Crystal  Space group  Case  Functional  Remark  Result
Ni7Sn  Fm-3m  Mn substituting for Ni (next to 12 Ni), 1 in 28  r2SCAN  doubtful  total spin moment per cell 17.48 Bohr magnetons
ZrFe<sub>6</sub>Ge<sub>6</sub>(10-11) surface  P6/mmm, no. 191  3.8 Å film  PBEsol  not the ground state  work function Φ 4.62 eV
MgAl<sub>2</sub>Se<sub>4</sub>  R-3m, no. 166  atomically thin sheet, 2 layers  r2SCAN+D3(BJ)  -  valence band maximum below the vacuum level 5.17 eV
Ag<sub>4</sub>Zn<sub>4</sub>Al<sub>3</sub>GaTe<sub>12</sub>  P1, no. 1  -  HSE06  doubtful  direction-averaged hole mass m<sub>h</sub> (harmonic mean) 0.615 m_0
LaPdGe<sub>2</sub>Si  I4mm, no. 107  -  HSE06  -  computed band gap 0.00 eV
Zr<sub>6</sub>FeCo<sub>5</sub>  Cmmm, no. 65  -  PBEsol+SOC  -  total magnetic moment per atom 0.38 μB/atom
Zr<sub>2</sub>SnPtSe<sub>8</sub>  P3m1, no. 156  As<sub>Se</sub> (site 3 of 8), 1 in 32  optPBE-vdW  -  substitution energy 1.84 eV
Ca<sub>2</sub>Ru<sub>2</sub>O<sub>7</sub>  I4<sub>1</sub>/amd, no. 141  P<sub>O</sub> (next to 2 Ru), 1 in 28  r2SCAN  -  unit-cell parameter a 7.277 Å; unit-cell parameter c 10.21 Å; mean distance between the dopant and its 2 nearest neighbours 2.059 Å; lattice volume change on a per-atom basis 3.024 %